Calculations on the reaction C4H12NSi* → CH3* + C3H9NSi* at a full inhibitor layer of bis(dimethylamino)dimethylsilane (bound by SiMe2(NMe2)2 → SiC4H12N* + C2H6N*; 1.1 per nm²) on pristine (100) surface of TiN (1.78 nm² supercell) with r²SCAN+rVV10 yield a Bader charge of the reacting Ti atom at the transition state of 1.87 e, a Bader charge of the reacting Si atom at the transition state of 2.16 e, a Bader charge of the reacting C atom at the transition state of -0.53 e and a Bader charge of the reacting N atom at the transition state of -1.48 e.